Q: What does r2SCAN+U give for Sr₂CrNbO₆ [C2/m] (remark: without LO-TO splitting)?
A: The highest Γ-point phonon frequency is 830 1/cm.